Computed values

| Crystal | Space group | Theory | Contrast of the mask's dense lines [%] | Mask's difference in best focus between two pitches [nm] |
|---|---|---|---|---|
| Fe6CoSi | R-3m | Meep, on r2SCAN | 96.5 | 6.8 |
| FeB-type manganese monoboride | Pnma | Meep, on r2SCAN | 96.2 | 6.2 |